Computed values

1. K2Ti2O5 in C2/m, (010) surface, 5.7 Å film: r2SCAN+D3(BJ)-ATM EA 1.49 eV
2. (100)-oriented SnAg2CaS4 surface in I-42m, no. 121, film thickness 15.3 Å: r²SCAN EA 4.19 eV
3. (110)-oriented Ni2La2O5 surface in P42/m, no. 84, film thickness 9.3 Å: r²SCAN EA 1.71 eV
4. InGa3N3As in Cm, (010) surface, 3.5 Å film: HISS EA 2.91 eV
5. (100)-oriented Nb2SnBaO8 surface in C2/m, no. 12, film thickness 13.5 Å: vdW-DF3-opt2 EA 4.66 eV
6. (11-20)-oriented CuGdO2 surface in R-3m, no. 166, film thickness 5.4 Å: HSE EA 1.46 eV
7. (11-20)-oriented HgCd3S2Te2 surface in P3m1, no. 156, film thickness 8.7 Å: r²SCAN EA 3.98 eV
8. Ag2HgSiSe3Te in Cm, (010) surface, 16.7 Å film: DFT-LDA EA 5.18 eV
9. LiSnAs in R-3m, (10-11) surface, 10.8 Å film: GAM EA 3.28 eV
10. (001)-oriented ZrSrO3 surface in C2/c, no. 15, film thickness 11.1 Å: r²SCAN EA 1.48 eV
11. InGaS2 in C2/c, (010) surface, 11.9 Å film: WC EA 5.18 eV
12. (11-20)-oriented AlGa3PAs3 surface in P3m1, no. 156, film thickness 9.9 Å: HSE EA 3.69 eV